First-principles data

formula, case, method, remark, result
"free-standing HfO₂ slab (parent phase: antipolar orthorhombic Pbca, orientation: (001), cation layers: 6)", "indexed on a 10.0 × 5.2 × 5.0 Å cell, bare, doped with 2 N for O and 1 O vacancy per 52 Å² cell, dopants in the middle layers", r²SCAN+rVV10, not checked against measurements, dopant-induced mean bond-vector change of cation layer 1 (counted from each surface and averaged over both faces) 0.23 Å; dopant-induced mean bond-vector change of cation layer 2 (counted from each surface and averaged over both faces) 0.19 Å; dopant-induced mean bond-vector change of cation layer 3 (counted from each surface and averaged over both faces) 0.23 Å
"free-standing HfO₂ slab (parent phase: tetragonal P42/nmc, orientation: (101), cation layers: 6)", "both faces clean, 1 O vacancy and 2 substitutional Y (Hf site, mid-film) per 45 Å² cell, (hkl) in the 3.6 × 3.6 × 5.2 Å setting", r²SCAN+rVV10, not checked against measurements; the doped film is only metastable, dopant-induced mean bond-vector change of cation layer 1 (counted from each surface and averaged over both faces) 0.19 Å; dopant-induced mean bond-vector change of cation layer 2 (counted from each surface and averaged over both faces) 0.28 Å; dopant-induced mean bond-vector change of cation layer 3 (counted from each surface and averaged over both faces) 0.23 Å
isolated slab with 6 metal-atom layers built from bulk ferroelectric Pca21 HfO₂ in the (100) orientation, "polar axis c, bare 1×2 supercell (51 Å²), 1 Al_Hf and 1 F_O in the second cation layer", r²SCAN+rVV10, not checked against measurements; includes a lasting rearrangement of the host, mean doping-induced bond-vector change in cation layer 1 from the dopant-side face 0.60 Å; mean doping-induced bond-vector change in cation layer 2 from the dopant-side face 0.31 Å; mean doping-induced bond-vector change in cation layer 3 from the dopant-side face 0.08 Å; mean doping-induced bond-vector change in cation layer 4 from the dopant-side face 0.03 Å; mean doping-induced bond-vector change in cation layer 5 from the dopant-side face 0.02 Å; mean doping-induced bond-vector change in cation layer 6 from the dopant-side face 0.01 Å
isolated slab with 6 metal-atom layers built from bulk ferroelectric Pca21 ZrO₂ in the (111) orientation, "polar axis c, with 1 × (OH⁻ added on the positive face and H⁺ added on the negative face), doped with 1 Ti for Zr per 46 Å² cell, dopants in the middle layers", r²SCAN+rVV10, not checked against measurements, "mean change on doping in the bond vectors of cation layer 1, counted from the polarization's positive face 0.01 Å; mean change on doping in the bond vectors of cation layer 2, counted from the polarization's positive face 0.02 Å; mean change on doping in the bond vectors of cation layer 3, counted from the polarization's positive face 0.04 Å; mean change on doping in the bond vectors of cation layer 4, counted from the polarization's positive face 0.09 Å; mean change on doping in the bond vectors of cation layer 5, counted from the polarization's positive face 0.04 Å; mean change on doping in the bond vectors of cation layer 6, counted from the polarization's positive face 0.01 Å"